DFT results

CuSn3O4 (space group I4mm)
functional: LDA
remark: doubtful: it includes the strain energy of another functional's geometry
excess enthalpy over a mechanical mixture of P4/nmm SnO and P4/nmm CuO: 29.54 meV atom⁻¹